Simulation summary

| Formula | Symmetry | System | Theory | Remark | Result |
|---|---|---|---|---|---|
| single Mo interstitial in borosilicate glass containing four B per 15 Si atoms | - | averaged over cells with only the lowest-energy site of each counted | DFT (r2SCAN) | not checked against measurements; the glass is a bond-switching model | transition level above valence band (+2/+1) 1.92 eV; transition level above valence band (+1/0) 3.86 eV |
| a-InGaZnO4 at a low density of 4.75 g/cm³ | - | In atom (bonded to 5 O; 2.58 Å from the defect) at interstitial H (charge -1; as a hydroxyl; nearest metals Zn at 2.4 Å, In at 2.6 Å, In at 2.6 Å, In at 2.9 Å and Zn at 3.2 Å) | LAK on r²SCAN geometries | such values missed their lab check, which had only other elements; a learned potential made the glass; it may ionize in a larger cell; metals trap two of the electrons, and in HSE06 such forms are almost never as stable as charge +1 | quadrupole coupling C_Q of ¹¹⁵In -166 MHz |
| [TeF(OH)3(H2O)] dissolved in water | - | square pyramidal, singlet | ωB97M-V/SMD//B3LYP-D4 with 12 explicit outer waters | - | total intrinsic atomic orbital charge on the outer waters 0.00 e |
| surface reaction WO(C2H4)F3_ads → WOF3_ads + C2H4_ads over W(110) | - | - | harmonic transition-state theory on r²SCAN+rVV10//rev-vdW-DF2 | the same calculation in rev-vdW-DF2 missed its lab check on barriers | log10 of the forward rate constant in s⁻¹ (200 °C) 9.3; log10 of the forward rate constant in s⁻¹ (300 °C) 10.0; log10 of the forward rate constant in s⁻¹ (400 °C) 10.5; log10 of the backward rate constant in s⁻¹ (300 °C, per site at unit coverages) 2.1 |
| gaseous InMe3(NH3)⁺ | - | doublet, cation of: amminetrimethylindium | ωB97X-D3(BJ) | - | zero-point energy 3.893 eV |
| P63mc phase of GaN incorporating 1.2×10²¹ Cd atoms per cm³ in place of 2.78% of its Ga atoms | - | periodically repeated neutral dopants, lattice constants fixed at the undoped r2SCAN values, no SOC | HSE06 on r²SCAN geometries | not checked against measurements; its carriers are neither clearly free nor bound; the valence band edge is ill-defined | calculated mean energy of the lowest minority-spin impurity band in the gap (above the valence band edge) 0.060 eV; calculated bottom of the lowest minority-spin impurity band in the gap (above the valence band edge) -0.11 eV; calculated top of the lowest minority-spin impurity band in the gap (above the valence band edge) 0.57 eV; filling of the lowest minority-spin impurity band in the gap 75 %; share on Cd of the lowest minority-spin impurity band in the gap 10 %; share on Cd's neighbors of the lowest minority-spin impurity band in the gap 38 % |
| pseudomorphic Ru film on the bare Ti-terminated TiN(111) surface | - | 1 ML film | r²SCAN+rVV10 | the slab's magnetism may be an artefact | work function 4.31 eV; shortest distance from the first layer to substrate Ti 2.49 Å; Bader charge per atom of the first layer -0.76 e; magnitude of the top layer's Hirshfeld spin moment per atom 0.00 μB; top layer's d-band centre relative to the Fermi level -0.96 eV |
| bixbyite In2O3 | Ia-3, no. 206 | In vacancy (V_In), charge +2, spin 3/2, on the In site with 6 O at a mean 2.19 Å, about C2 symmetry, nucleus: O with 1 O at 1.31 Å and 1 In at 2.47 Å, 3.51 Å from the atom with the most spin, mean of 2 alike | DD-PBE0 on HSE06 geometries | a lower, rearranged state exists; the state is in doubt; the ground state is unsure; the sign means little, as η is near 1 | quadrupole coupling eQVzz/h of ¹⁷O -14.0 MHz |